According to DD-PBE0 on HSE06 geometries, hafnium-site strontium in HfO$_2$ in Pca2$_1$ (charge -1, spin 1/2, about C1 symmetry, nucleus: Sr with 8 O at 2.32 to 3.04 Å, part of the defect, 2.33 Å from the atom with the most spin) (remark: this charge is never the stable one; the electron may be partly the host's own; the isotropic part lacks core polarization) has an isotropic ⁸⁷Sr hyperfine coupling a of -18.7 MHz and an axial ⁸⁷Sr hyperfine coupling b (A∥ = a + 2b) of -7.06 MHz. At the DD-PBE0 on HSE06 geometries level, the sulfur–boron complex (S$_{\mathrm{O}}$–B$_{\mathrm{Si}}$) in low quartz (SiO$_2$) (charge 0, spin 1/2, about C1 symmetry, nucleus: Si with 3 O at 1.61 Å and 1 S at 2.09 Å, 2.09 Å from the atom with the most spin) shows a net spin on the atom (in its Voronoi cell) of 0.010 electrons.